| Compound | Space group | Case | Theory | Remark | Result |
|---|---|---|---|---|---|
| EuPtAgGe2 | No. 119 | - | PBEsol+U | not the ground state | density of states within about 0.2 eV of the Fermi energy 0.496 states/eV per atom; spin polarization around the Fermi energy -2.44 %; maximum site-projected spin moment 6.712 Bohr magnetons |
| Mg2YAs2 | No. 164 | - | HSE06 | - | density of states within about 0.2 eV of the Fermi energy 0.294 states/eV per atom; Voigt–Reuss–Hill shear modulus 40.72 GPa; E_VRH 102.2 GPa; single-crystal elastic constant C11 117.0 GPa; single-crystal elastic constant C12 46.98 GPa; single-crystal elastic constant C13 46.63 GPa |
| NiSn | No. 63 | - | BEEF-vdW | - | density of states within about 0.2 eV of the Fermi energy 0.513 states/eV per atom; mean carrier speed at the Fermi energy 6.014 10⁵ m/s |
| SrZrCo2 | No. 123 | - | HSE06 | - | density of states within about 0.2 eV of the Fermi energy 0.577 states/eV per atom; spin polarization around the Fermi energy -20.28 %; maximum site-projected spin moment 1.776 Bohr magnetons |
| Zr3S3Se2Te | No. 8 | biaxial ε_∥ = -1.5%, (001) plane | rVV10 | - | density of states within about 0.2 eV of the Fermi energy 0.172 states/eV per atom; energy relative to the unstrained structure 4.303 meV/atom; mean in-plane stress σ_∥ (positive = tensile) -1.718 GPa |
| IrCuAl4 | No. 97 | - | HSE06 | - | density of states within about 0.2 eV of the Fermi energy 0.334 states/eV per atom |
| FeMn4 | No. 87 | - | HISS | not the ground state; doubtful | density of states within about 0.2 eV of the Fermi energy 0.524 states/eV per atom |
| Ti3ZrC4 | No. 187 | - | r²SCAN | - | density of states within about 0.2 eV of the Fermi energy 0.140 states/eV per atom |